{"formula": "3C-SiC", "sg": "F-43m", "case": "vacancy of Si, 3C polytype, charge +1, spin 1/2, about C2v symmetry, nucleus: Si with 4 C at 1.85 to 1.90 Å, 1.85 Å from the atom with the most spin, mean of 6 alike", "xc": "DD-PBE0 on HSE06 geometries", "remark": "a lower, rearranged state exists; the state is in doubt; may be spin-contaminated; the isotropic part lacks core polarization", "A_iso(²⁹Si) [MHz]": 25.3, "b(²⁹Si) (A∥ = a + 2b) [MHz]": 0.75}
{"formula": "alpha-quartz SiO2", "sg": "#154", "case": "interstitial O, charge +1, spin 1/2, about C1 symmetry, nucleus: Si with 4 O at 1.57 to 1.78 Å, 1.78 Å from the atom with the most spin", "xc": "r2SCAN on HSE06 geometries", "remark": "the isotropic part lacks core polarization", "A_iso(²⁹Si) [MHz]": 14.2, "b(²⁹Si) (A∥ = a + 2b) [MHz]": -0.59}
{"formula": "diamond cubic Si", "sg": "#227", "case": "Al at a substitutional site paired with Al at a substitutional site, charge -1, spin 1/2, about D3d symmetry, nucleus: Si with 4 Si at 2.35 to 2.36 Å, 7.59 Å from the atom with the most spin, mean of 6 alike", "xc": "HSE", "remark": "the isotropic part lacks core polarization", "A_iso(²⁹Si) [MHz]": -2.55, "b(²⁹Si) (A∥ = a + 2b) [MHz]": -0.80}
{"formula": "β-Si3N4", "case": "interstitial N, charge +2, spin 1/2, about Cs symmetry, nucleus: Si with 4 N at 1.67 to 1.94 Å, 2.68 Å from the atom with the most spin", "xc": "HSE", "remark": "the isotropic part lacks core polarization", "A_iso(²⁹Si) [MHz]": -37.4, "b(²⁹Si) (A∥ = a + 2b) [MHz]": -7.29}
{"formula": "N2 O1 Si2", "sg": "#36", "case": "Zn substituting for Si, charge 0, spin 1, about C1 symmetry, nucleus: Si with 1 O at 1.62 Å and 3 N at 1.71 to 1.74 Å, 1.74 Å from the atom with the most spin, mean of 2 alike", "xc": "PBEsol on HSE06 geometries", "remark": "the isotropic part lacks core polarization", "A_iso(²⁹Si) [MHz]": 8.85, "b(²⁹Si) (A∥ = a + 2b) [MHz]": 0.19}